First-principles data

GaAl<sub>2</sub>P<sub>3</sub> (space group Immm, #71), in the unit cell of GaAl<sub>2</sub>As<sub>3</sub> / PET-OMAD-S (machine-learned potential) / lowest optical phonon frequency at Γ (imaginary shown as negative): -29.55 cm⁻¹
AsSeCl (space group P3m1), +1.5% biaxial strain in the (0001) plane / rVV10 / lowest optical phonon frequency at Γ (imaginary shown as negative): 90.92 cm⁻¹
bismuth vanadate (space group I4<sub>1</sub>/a, #88), in the unit cell of YVO<sub>4</sub> / r²SCAN / lowest optical phonon frequency at Γ (imaginary shown as negative): 94.09 cm⁻¹
Zn<sub>4</sub>S<sub>3</sub>Se (space group Pmm2, #25) / r²SCAN / lowest optical phonon frequency at Γ (imaginary shown as negative): 69.93 cm⁻¹ / average electronic part of the relative permittivity: 5.671 / n<sub>∞</sub> (orientational average): 2.381
Mg<sub>2</sub>NiAg (space group P4/mmm, #123) / SevenNet-0 (machine-learned potential) / lowest optical phonon frequency at Γ (imaginary shown as negative): 94.61 cm⁻¹
Ti<sub>3</sub>Mn<sub>2</sub>Fe (space group P4/mmm, #123), biaxially strained by +3% in the (001) plane / r²SCAN (remark: doubtful) / lowest optical phonon frequency at Γ (imaginary shown as negative): 97.67 cm⁻¹
BaCaBiAsO<sub>6</sub> (space group R3, #146), in the unit cell of BaCaBiSbO<sub>6</sub> / PBEsol / lowest optical phonon frequency at Γ (imaginary shown as negative): 91.00 cm⁻¹ / average electronic part of the relative permittivity: 5.873 / n<sub>∞</sub> (orientational average): 2.424 / Δn (n<sub>e</sub> − n<sub>o</sub>): -0.123
La<sub>2</sub>RhTe (space group R-3m, #166) / HSE06 / lowest optical phonon frequency at Γ (imaginary shown as negative): 69.76 cm⁻¹
beta-zirconium monosilicide (space group Cmcm, #63), +1.2% uniaxial strain parallel to [010] / PET-OMat-S (machine-learned potential) / lowest optical phonon frequency at Γ (imaginary shown as negative): 151.5 cm⁻¹
NaSbSe<sub>2</sub> (space group R-3m, #166) / MACE-MPA-0 (machine-learned potential) / lowest optical phonon frequency at Γ (imaginary shown as negative): 62.91 cm⁻¹
BaAu<sub>2</sub>SiTe<sub>4</sub> (space group I222, #23) / r²SCAN / lowest optical phonon frequency at Γ (imaginary shown as negative): 18.70 cm⁻¹
LaZnSn<sub>2</sub> (space group P4/nmm, #129) / PBEsol / lowest optical phonon frequency at Γ (imaginary shown as negative): 57.28 cm⁻¹
TlCu2InCl6 (space group R-3), at 1 GPa / PBEsol / lowest optical phonon frequency at Γ (imaginary shown as negative): 32.79 cm⁻¹
SrBi<sub>2</sub>In<sub>2</sub>O<sub>7</sub> (space group R32, #155) / PBEsol / lowest optical phonon frequency at Γ (imaginary shown as negative): -98.53 cm⁻¹ / average electronic part of the relative permittivity: 4.022 / n<sub>∞</sub> (orientational average): 2.006 / Δn (n<sub>e</sub> − n<sub>o</sub>): -0.168
Ag<sub>2</sub>Pt<sub>5</sub> (space group I4/mmm, #139), in the unit cell of Ag<sub>2</sub>Ru<sub>5</sub> / r²SCAN / lowest optical phonon frequency at Γ (imaginary shown as negative): 47.19 cm⁻¹
chalcopyrite CdGeAs2 (space group I-42d), at 2 GPa / r²SCAN / lowest optical phonon frequency at Γ (imaginary shown as negative): 43.03 cm⁻¹